Computed values

Q: What does HSE06 hybrid DFT give for Mg6AuAg (space group I4/mmm)?
A: The calculated band-gap energy is 0.00 eV.

Q: What does WC give for Sn4PbMgSe6 (space group P2/m)?
A: The calculated band-gap energy is 0.00 eV.